Within SevenNet-l3i5 (machine-learned potential), niobyl arsenate (Cc) is found to have a modulus of rigidity (Hill average) of 45.58 GPa, a Young's modulus (Voigt–Reuss–Hill average) of 102.5 GPa, a Poisson's ratio νH in the Hill approximation of 0.124, a polycrystalline longitudinal sound velocity of 4.777 km/s, a transverse wave speed cT in a polycrystalline solid of 3.129 km/s and a θD^el of 438.3 K.

Within rev-vdW-DF2, GeSSe (P3m1) is found to have a modulus of rigidity (Hill average) of 15.24 GPa, a Young's modulus (Voigt–Reuss–Hill average) of 39.99 GPa, an elastic stiffness constant C11 of 88.88 GPa, an elastic stiffness constant C12 of 43.71 GPa, an elastic stiffness constant C13 of 21.25 GPa and an elastic stiffness constant C33 of 30.13 GPa.

ordered Hg0.2Zn0.8Te (I-4) was studied in Stillinger-Weber (force field), where its modulus of rigidity (Hill average) equals 18.93 GPa, its Young's modulus (Voigt–Reuss–Hill average) equals 50.48 GPa, its elastic stiffness constant C11 equals 73.25 GPa, its elastic stiffness constant C12 equals 38.00 GPa, its elastic stiffness constant C13 equals 40.47 GPa and its elastic stiffness constant C33 equals 70.89 GPa.

Within PET-OMAD-S (machine-learned potential), B4PAsSb2 (Cm) is found to have a modulus of rigidity (Hill average) of 90.74 GPa, a Young's modulus (Voigt–Reuss–Hill average) of 218.3 GPa, a Poisson's ratio νH in the Hill approximation of 0.203, an estimated Vickers hardness (empirical correlation) of 13.70 GPa, a polycrystalline longitudinal sound velocity of 6.684 km/s and a transverse wave speed cT in a polycrystalline solid of 4.081 km/s.

ordered Ba0.5Sr0.5Hf0.5Ti0.5O3 (Pmm2) was studied in PBEsol, where its modulus of rigidity (Hill average) equals 91.06 GPa and its Young's modulus (Voigt–Reuss–Hill average) equals 227.8 GPa.

the Mn-Pt-Ni compound Mn3Pt3Ni2 (P4mm) was studied in SevenNet-0 (machine-learned potential) (remark: not the ground state), where its modulus of rigidity (Hill average) equals 36.74 GPa, its Young's modulus (Voigt–Reuss–Hill average) equals 104.4 GPa, its elastic stiffness constant C11 equals 315.4 GPa, its elastic stiffness constant C12 equals 189.5 GPa, its elastic stiffness constant C13 equals 215.2 GPa and its elastic stiffness constant C33 equals 210.6 GPa.

tin monocarbide (P6_3/mmc) was studied in PBEsol, where its modulus of rigidity (Hill average) equals 73.57 GPa, its Young's modulus (Voigt–Reuss–Hill average) equals 184.3 GPa, its elastic stiffness constant C11 equals 272.9 GPa, its elastic stiffness constant C12 equals 116.7 GPa, its elastic stiffness constant C13 equals 71.61 GPa and its elastic stiffness constant C33 equals 137.6 GPa.

BiSbSe2Te (R3m) was studied in MACE-MPA-0+D3(BJ) (machine-learned potential), where its modulus of rigidity (Hill average) equals 16.28 GPa, its Young's modulus (Voigt–Reuss–Hill average) equals 42.61 GPa, its elastic stiffness constant C11 equals 68.69 GPa, its elastic stiffness constant C12 equals 28.23 GPa, its elastic stiffness constant C13 equals 26.56 GPa and its elastic stiffness constant C33 equals 43.46 GPa.

Mg3ZnSi2O8 (Pmc21) was studied in SevenNet-l3i5 (machine-learned potential), where its modulus of rigidity (Hill average) equals 55.59 GPa, its Young's modulus (Voigt–Reuss–Hill average) equals 144.3 GPa, its Poisson's ratio νH in the Hill approximation equals 0.298, its polycrystalline longitudinal sound velocity equals 7.380 km/s, its transverse wave speed cT in a polycrystalline solid equals 3.957 km/s and its θD^el equals 595.7 K.

Ta2HfNbCo6Ge2 (P3m1) was studied in MACE-MPA-0 (machine-learned potential), where its modulus of rigidity (Hill average) equals 86.58 GPa, its Young's modulus (Voigt–Reuss–Hill average) equals 226.8 GPa, its elastic stiffness constant C11 equals 345.9 GPa, its elastic stiffness constant C12 equals 136.0 GPa, its elastic stiffness constant C13 equals 124.5 GPa and its elastic stiffness constant C33 equals 326.5 GPa.

Sn2Si4CGe5 (Cm) was studied in PET-MAD-S 1.6 (machine-learned potential), where its modulus of rigidity (Hill average) equals 43.57 GPa, its Young's modulus (Voigt–Reuss–Hill average) equals 109.8 GPa, its Poisson's ratio νH in the Hill approximation equals 0.260, its estimated Vickers hardness (empirical correlation) equals 6.580 GPa, its polycrystalline longitudinal sound velocity equals 5.350 km/s and its transverse wave speed cT in a polycrystalline solid equals 3.045 km/s.

EuPbSeTe (R3m) was studied in SevenNet-0 (machine-learned potential), where its modulus of rigidity (Hill average) equals 18.93 GPa, its Young's modulus (Voigt–Reuss–Hill average) equals 48.89 GPa, its elastic stiffness constant C11 equals 60.85 GPa, its elastic stiffness constant C12 equals 22.88 GPa, its elastic stiffness constant C13 equals 31.02 GPa and its elastic stiffness constant C33 equals 59.79 GPa.

the Ir-Co compound IrCo2 (P-3m1) was studied in SevenNet-l3i5 (machine-learned potential), where its modulus of rigidity (Hill average) equals 111.8 GPa, its Young's modulus (Voigt–Reuss–Hill average) equals 294.6 GPa, its elastic stiffness constant C11 equals 479.7 GPa, its elastic stiffness constant C12 equals 280.2 GPa, its elastic stiffness constant C13 equals 149.3 GPa and its elastic stiffness constant C33 equals 369.1 GPa.

Within MACE-MPA-0 (machine-learned potential), Bi2ScAlO6 (P-6m2) is found to have a modulus of rigidity (Hill average) of 43.69 GPa, a Young's modulus (Voigt–Reuss–Hill average) of 118.1 GPa, an elastic stiffness constant C11 of 165.0 GPa, an elastic stiffness constant C12 of 116.4 GPa, an elastic stiffness constant C13 of 106.7 GPa and an elastic stiffness constant C33 of 205.4 GPa.

ordered Ga0.5Al0.5P (P-4m2) was studied in PBE, where its modulus of rigidity (Hill average) equals 48.98 GPa, its Young's modulus (Voigt–Reuss–Hill average) equals 121.9 GPa, its elastic stiffness constant C11 equals 153.7 GPa, its elastic stiffness constant C12 equals 28.28 GPa and its elastic stiffness constant C13 equals 56.60 GPa.

MnCo3 (C2/m) was studied in MEAM (force field), where its modulus of rigidity (Hill average) equals 72.20 GPa, its Young's modulus (Voigt–Reuss–Hill average) equals 191.9 GPa, its Poisson's ratio νH in the Hill approximation equals 0.329, its polycrystalline longitudinal sound velocity equals 5.748 km/s, its transverse wave speed cT in a polycrystalline solid equals 2.900 km/s and its θD^el equals 432.6 K.

Within EAM (force field), the Co-Al compound CoAl5 (P4/mmm) is found to have a modulus of rigidity (Hill average) of 33.60 GPa, a Young's modulus (Voigt–Reuss–Hill average) of 88.64 GPa, an elastic stiffness constant C11 of 142.7 GPa, an elastic stiffness constant C12 of 55.45 GPa, an elastic stiffness constant C13 of 64.77 GPa and an elastic stiffness constant C33 of 93.16 GPa.

Within PET-MAD-S 1.6 (machine-learned potential), In3AlP3Sb (Amm2) is found to have a modulus of rigidity (Hill average) of 28.56 GPa, a Young's modulus (Voigt–Reuss–Hill average) of 74.05 GPa, a Poisson's ratio νH in the Hill approximation of 0.296, an estimated Vickers hardness (empirical correlation) of 4.313 GPa, a polycrystalline longitudinal sound velocity of 4.636 km/s and a transverse wave speed cT in a polycrystalline solid of 2.494 km/s.

Hf3ZrCN3 (Pm) was studied in PET-OMAD-S (machine-learned potential), where its modulus of rigidity (Hill average) equals 144.6 GPa and its Young's modulus (Voigt–Reuss–Hill average) equals 357.8 GPa.

InTe (P63/mmc) was studied in PBE+D3(BJ), where its modulus of rigidity (Hill average) equals 13.56 GPa, its Young's modulus (Voigt–Reuss–Hill average) equals 34.22 GPa, its elastic stiffness constant C11 equals 52.12 GPa, its elastic stiffness constant C12 equals 16.87 GPa and its elastic stiffness constant C13 equals 11.01 GPa.

ZrVN2 (P-6m2) was studied in MACE-MPA-0 (machine-learned potential), where its modulus of rigidity (Hill average) equals 116.5 GPa, its Young's modulus (Voigt–Reuss–Hill average) equals 296.0 GPa, its elastic stiffness constant C11 equals 376.2 GPa, its elastic stiffness constant C12 equals 118.1 GPa, its elastic stiffness constant C13 equals 126.3 GPa and its elastic stiffness constant C33 equals 447.5 GPa.

Within SevenNet-l3i5 (machine-learned potential), hafnium germanate (Cmmm) is found to have a modulus of rigidity (Hill average) of 107.5 GPa, a Young's modulus (Voigt–Reuss–Hill average) of 275.6 GPa, a Poisson's ratio νH in the Hill approximation of 0.282, a polycrystalline longitudinal sound velocity of 6.748 km/s, a transverse wave speed cT in a polycrystalline solid of 3.721 km/s and a θD^el of 551.3 K.

the zirconium tantalum germanide ZrTaGe2 (Pmmm) was studied in PET-OMAD-S (machine-learned potential), where its modulus of rigidity (Hill average) equals 55.57 GPa, its Young's modulus (Voigt–Reuss–Hill average) equals 147.5 GPa, its Poisson's ratio νH in the Hill approximation equals 0.327, its polycrystalline longitudinal sound velocity equals 4.674 km/s, its transverse wave speed cT in a polycrystalline solid equals 2.371 km/s and its θD^el equals 304.6 K.

Within MACE-MPA-0 (machine-learned potential), CoPd2Ni (Cm) is found to have a modulus of rigidity (Hill average) of 68.76 GPa, a Young's modulus (Voigt–Reuss–Hill average) of 182.6 GPa, a Poisson's ratio νH in the Hill approximation of 0.328, a polycrystalline longitudinal sound velocity of 5.112 km/s, a transverse wave speed cT in a polycrystalline solid of 2.588 km/s and a θD^el of 364.0 K.

the Hf-Ni-Pb compound HfNiPb (F-43m) was studied in PBEsol, where its modulus of rigidity (Hill average) equals 73.42 GPa, its Young's modulus (Voigt–Reuss–Hill average) equals 185.5 GPa, its elastic stiffness constant C12 equals 75.87 GPa, its elastic stiffness constant C44 equals 67.93 GPa and its transverse wave speed cT in a polycrystalline solid equals 2.389 km/s.

zinc orthosilicate (I-42m) was studied in PET-OMat-S (machine-learned potential), where its modulus of rigidity (Hill average) equals 36.10 GPa, its Young's modulus (Voigt–Reuss–Hill average) equals 96.68 GPa, its elastic stiffness constant C11 equals 133.2 GPa, its elastic stiffness constant C12 equals 79.63 GPa, its elastic stiffness constant C13 equals 87.97 GPa and its elastic stiffness constant C33 equals 123.0 GPa.

WMoO4 (P-3m1) was studied in PET-MAD-S 1.6+D3(BJ) (machine-learned potential), where its modulus of rigidity (Hill average) equals 59.22 GPa, its Young's modulus (Voigt–Reuss–Hill average) equals 145.6 GPa, its elastic stiffness constant C11 equals 483.6 GPa, its elastic stiffness constant C12 equals 124.7 GPa, its elastic stiffness constant C13 equals 1.54 GPa and its elastic stiffness constant C33 equals 43.81 GPa.

Within SevenNet-l3i5 (machine-learned potential), L12 Pt3Pb (at the lattice parameters of Pt3Sn) is found to have a modulus of rigidity (Hill average) of 54.39 GPa, a Young's modulus (Voigt–Reuss–Hill average) of 151.5 GPa, an elastic stiffness constant C11 of 295.8 GPa, an elastic stiffness constant C12 of 205.4 GPa, an elastic stiffness constant C44 of 61.56 GPa and a Poisson's ratio νH in the Hill approximation of 0.393.

the barium bismuth tantalum sulfide Ba2BiTaS6 (Fm-3m) (P = 4 GPa) was studied in PBEsol, where its modulus of rigidity (Hill average) equals 25.10 GPa, its Young's modulus (Voigt–Reuss–Hill average) equals 68.64 GPa, its elastic stiffness constant C11 equals 177.5 GPa, its elastic stiffness constant C12 equals 40.41 GPa and its elastic stiffness constant C44 equals 10.81 GPa.

wurtzite beryllium sulphide was studied in LDA, where its modulus of rigidity (Hill average) equals 69.64 GPa, its Young's modulus (Voigt–Reuss–Hill average) equals 170.9 GPa, its elastic stiffness constant C11 equals 204.2 GPa, its elastic stiffness constant C12 equals 62.43 GPa and its elastic stiffness constant C13 equals 42.60 GPa.

Within MACE-MPA-0 (machine-learned potential), the magnesium niobium oxide Mg2NbO4 (Imma) is found to have a modulus of rigidity (Hill average) of 62.44 GPa and a Young's modulus (Voigt–Reuss–Hill average) of 164.2 GPa.

Within MACE-MPA-0 (machine-learned potential), Sr2TiGeO6 (Fm-3m) is found to have a modulus of rigidity (Hill average) of 111.5 GPa, a Young's modulus (Voigt–Reuss–Hill average) of 273.7 GPa, an elastic stiffness constant C11 of 295.6 GPa, an elastic stiffness constant C12 of 103.8 GPa, an elastic stiffness constant C44 of 123.2 GPa and a Poisson's ratio νH in the Hill approximation of 0.228.